First-principles data

When a (010)-oriented surface of TiSiO$_4$ [Cmmm] (9.5 Å film) is calculated with SevenNet-0 (machine-learned potential), the surface energy σ is 0.97 J/m2.

We ran DFT (PBE) on a (11$\bar{2}$0)-oriented surface of Ga$_3$PAsSb [P3m1] (4.1 Å film) (remark: doubtful: it includes the strain energy of another functional's geometry) and found that its surface energy σ is 0.38 J/m2.

When a (0001)-oriented surface of beta-Si$_3$N$_4$ [P6$_3$/m] (7.3 Å film) is calculated with SCAN (remark: doubtful: it includes the strain energy of another functional's geometry), the surface energy σ is 3.02 J/m2. Experimentally, Si3N4 (phase not stated) has a mean surface energy of 1.8 J/m² (clean powder).

We ran PET-MAD-S 1.6 (machine-learned potential) on a (010)-oriented surface of marcasite-type RuSb$_2$ [Pnnm] (6.7 Å film) and found that its surface energy σ is 1.20 J/m2.

We ran DFT (PBE) on the (11-20) surface of LiGaSe2 [R3m] (16.2 Å film) and found that its surface energy σ is 0.18 J/m2.

When a (11$\bar{2}$0)-oriented surface of ferroelectric LiTaO$_3$ (7.8 Å film) is calculated with DFT (PBE), the surface energy σ is 1.25 J/m2.

When a (100)-oriented surface of Sc$_5$InN$_6$ [C2/m] (14.3 Å film) is calculated with optB88-vdW (remark: doubtful: it includes the strain energy of another functional's geometry), the surface energy σ is 2.97 J/m2.

When a (11$\bar{2}$0)-oriented surface of InGaSb$_2$ [P3m1] (8.9 Å film) is calculated with DFT (PBEsol), the surface energy σ is 0.39 J/m2.

When a (010)-oriented surface of SnGe$_3$Se$_2$Te$_2$ [Cm] (8.2 Å film) is calculated with PET-OMat-S (machine-learned potential), the surface energy σ is 0.19 J/m2.

We ran revPBE on the (100) surface of ZrWTe8 [P422] (19.4 Å film) (remark: doubtful: it includes the strain energy of another functional's geometry) and found that its surface energy σ is 0.06 J/m2.

When a (010)-oriented surface of Ta$_2$TiVC$_4$ [C2/m] (7.7 Å film) is calculated with DFT (r2SCAN) (remark: doubtful: it includes the strain energy of another functional's geometry), the surface energy σ is 3.51 J/m2.

We ran PET-OMat-S (machine-learned potential) on a (110)-oriented surface of OsRuB$_4$ [Pmm2] (12.2 Å film) and found that its surface energy σ is 1.76 J/m2.

When a (110)-oriented surface of cubic K$_2$SiF$_6$ [Fm$\bar{3}$m] (11.4 Å film) is calculated with DFT (r2SCAN), the surface energy σ is 0.23 J/m2.

We ran PET-OMAD-S (machine-learned potential) on a (111)-oriented surface of antifluorite Rh$_2$P (15.8 Å film) and found that its surface energy σ is 1.93 J/m2.

When a (11$\bar{2}$0)-oriented surface of Ti$_3$NbN$_4$ [R$\bar{3}$m] (4.5 Å film) is calculated with DFT (LDA), the surface energy σ is 3.21 J/m2.

We ran DFT (LDA) on a (11$\bar{2}$0)-oriented surface of PbCdTe$_2$ [R$\bar{3}$m] (9.0 Å film) and found that its surface energy σ is 0.37 J/m2.

We ran r2SCAN+SOC on the (11-20) surface of ZnSiSb2 [R3m] (6.4 Å film) (remark: doubtful: it includes the strain energy of another functional's geometry) and found that its surface energy σ is 0.44 J/m2.

When the (10-10) surface of GaSe [P63/mmc] (6.5 Å film) is calculated with DFT (LDA) (remark: doubtful: it includes the strain energy of another functional's geometry), the surface energy σ is 0.49 J/m2.

When a (110)-oriented surface of chalcopyrite CuTlSe$_2$ (4.1 Å film) is calculated with DFT (PBE) (remark: doubtful: it includes the strain energy of another functional's geometry), the surface energy σ is 0.31 J/m2.

When a (111)-oriented surface of vacancy-ordered double perovskite Cs$_2$TeCl$_6$ (6.2 Å film) is calculated with PET-MAD-S 1.6 (machine-learned potential), the surface energy σ is 0.09 J/m2.

When the (010) surface of RuGeO4 [Cmmm] (12.7 Å film) is calculated with SevenNet-l3i5 (machine-learned potential), the surface energy σ is 1.15 J/m2.

When the (110) surface of Au5Ag [C2/m] (5.4 Å film) is calculated with DFT (r2SCAN) (remark: doubtful: it includes the strain energy of another functional's geometry), the surface energy σ is 1.10 J/m2.

We ran DFT (PBE) on a (10$\bar{1}$0)-oriented surface of TaN [P6$_3$/mmc] (5.1 Å film) and found that its surface energy σ is 2.06 J/m2.

When a (010)-oriented surface of HfTiSi$_2$ [Pmc2$_1$] (15.3 Å film) is calculated with RPBE (remark: doubtful: it includes the strain energy of another functional's geometry), the surface energy σ is 2.23 J/m2.